{"compound": "Ta-Fe-Rh compound TaFeRh2", "space_group": "P4/mmm, #123", "method": "DFT-r2SCAN", "remark": "doubtful", "lowest optical phonon at the zone centre (negative if imaginary) [cm⁻¹]": 134.3}